formula; system; theory; remark; isotropic HFCC (29Si) of the atom with the largest spin population, charge state 0 [MHz]
interstitial H near the interface of nitrided SiO2 on Si0.75Ge0.25(110) strained to Si; within amorphous SiO2, 0.5 Å off interface 1, attached to 1 N in charge state q = +1, to 1 Si in charge state q = -1; HSE06; "one site in one model; the H stays a proton, with its electrons on the stack's own atoms; this method missed its lab check"; -115.9